Calculated properties

Compound	Symmetry	System	Functional	Remark	Result
In-Zn-O in the amorphous phase (In:Zn at. ratio 1:2)	-	In atom (bonded to 5 O; 3.70 Å from the defect) at an O vacancy (charge 0; the missing O was bonded to 3 Zn; nearest metals Zn at 1.5 Å, Zn at 1.7 Å, Zn at 1.7 Å, Zn at 2.9 Å and Zn at 3.2 Å)	LAK on r²SCAN geometries	such values missed their lab check, which had only other elements; a learned potential made the glass; the sign means little, as η is near 1	quadrupole coupling C_Q of ¹¹⁵In -282 MHz
H-covered AlN(0001)-2×2 with N adatoms	-	reaction B(C2H5)3(g) + H* → B(C2H5)2* + C2H6(g) (exchange with a surface group; the molecule's C atom bonds to the surface group's H atom, and the rest of the molecule stays on the surface) at a surface N adatom, 1.00 nm² cell	r²SCAN+rVV10	not checked against measurements; includes a rearrangement of the surface	adsorption energy before reaction (negative if bound) -1.22 eV
amorphous Ru50Ti50 with one added Nb atom	-	starting positions at the largest voids, after relaxation, mean over sites	RPBE on r²SCAN geometries	the same calculation in r2SCAN missed its lab check; a learned potential made the glass; single hops understate the barrier to diffusion	barrier of the easiest single hop 1.22 eV
the aqueous cleavage of the Si-N bond of Si(NHSiH3)2(NH2)-NH2 (a cluster model of silicon nitride) by HF with HCl	-	3 further explicit waters, etchant at 1 mol/L, its parts already together, associative path	LC-ωPBE-D3(BJ)/SMD//B3LYP-D4	this method missed its lab check	Gibbs energy of the reactant complex relative to the separated reactants (25 °C) -33.6 kJ/mol; Gibbs energy of the first transition state relative to the separated reactants (Si-F forms, 25 °C) -17.5 kJ/mol; Gibbs energy of the intermediate relative to the separated reactants (adduct, 25 °C) -113.6 kJ/mol; Gibbs energy of the second transition state relative to the separated reactants (Si-N breaks, 25 °C) -54.7 kJ/mol; Gibbs energy of the product complex relative to the separated reactants (25 °C) -148.7 kJ/mol
monoclinic zirconia	-	F_{O}-Hf_{Zr} complex, charge 0, spin 1/2, on the O site with 3 Zr at a mean 2.09 Å, about C1 symmetry, nucleus: Zr with 7 O at 2.04 to 2.28 Å, 3.37 Å from the atom with the most spin	DD-PBE0 on HSE06 geometries	not checked against measurements	quadrupole coupling eQVzz/h of ⁹¹Zr -21.0 MHz
missing Mo atom near the interface between an amorphous HfO2 overlayer and monolayer MoS2	-	in monolayer MoS2, 3.0 Å from interface 1, coordinated by 6 S	r²SCAN+rVV10	one site in one model; a metastable level in HSE06; the carrier is trapped on other atoms nearby; not converged with the cell's size; the same calculation in HSE06 missed its lab check	transition level above valence band of monolayer MoS2 (-1/-2) 1.22 eV
bimolecular oxidative-addition reaction between NiCl2(g) and CH4(g) producing NiH(CH3)Cl2(g)	-	-	r²SCAN-D4//ωB97X-D3(BJ) (ωB97X-V for some structures)	the same calculation in ωB97M-V missed its lab check on transition metals' reaction enthalpies; a species has a lower, rearranged form	reaction enthalpy at 298 K 111.8 kJ/mol
Si0.5Ge0.5(001)/SiO2 interface with Si0.5Ge0.5 pseudomorphically strained to Si	-	Si dangling bond (backed by two Si and one Ge, a centre of the Pb family) near the interface, 0.9 Å into the Si0.5Ge0.5 from interface 1, total charge 0, reaction: Si• + H2O → Si-OH + H	LC-ωPBE + transition-state theory with a kT/h prefactor	one path at one site in one model; the bonds that change differ from those named; the released atom ends up bonded, not free; may include a change elsewhere in the stack; not checked against measurements	log10 of the zero-point-corrected reverse rate per second (at 125 °C) -3.1; log10 of the zero-point-corrected reverse rate per second (at 400 °C) 3.6
α-cristobalite SiO2(101) with 4.9 single silanols per nm²	-	O atom (in C4H13N2OV; bonded to H and V; accepting 2 H bonds from O) of the adsorbed product of the step O-V(NMe2)3* + H2O → O-V(NMe2)2(OH)* + HNMe2 (earlier: V(NMe2)4 binds at O-H and loses NMe2 as HNMe2), coverage 0.61 per nm²	HSE06 ΔSCF on r²SCAN+rVV10 geometries	not checked against measurements; the product may have lower forms	core-level O 1s binding-energy shift (relative to O bonded to 2 H in gaseous H2O) -2.08 eV
Ta2C	P-3m1	Bi on C's site, rich limits set by the pure elements or spontaneous vacancies, ignoring other compounds	RPBE on r²SCAN geometries	not checked against measurements	solution energy (Ta-rich, Bi from bulk Bi) 8.93 eV; solution energy (C-rich, Bi from bulk Bi) 10.92 eV
single Y atom on freestanding 1H-MoSe2 monolayer with two adjacent Se column vacancies (four Se atoms missing)	-	-	rev-vdW-DF2 on r²SCAN+rVV10 geometries	not checked against measurements; a trap on the path costs more to leave; the highest hop lies on one face, not in the crossing; leaving the opening costs more	barrier to pass through the sheet from where it lands 0.64 eV
m-hafnium oxide	-	Sr_{Hf}-W_{Hf} complex, charge -1, spin 1/2, about C1 symmetry, nucleus: O with 1 W at 1.95 Å and 2 Hf at 2.14 to 2.16 Å, 1.95 Å from the atom with the most spin	DD-PBE0 on HSE06 geometries	-	isotropic ¹⁷O hyperfine coupling a 2.52 MHz; axial ¹⁷O hyperfine coupling b (A∥ = a + 2b) -5.54 MHz; quadrupole coupling eQVzz/h of ¹⁷O -2.91 MHz; net spin on the atom (in its Voronoi cell) 0.037 electrons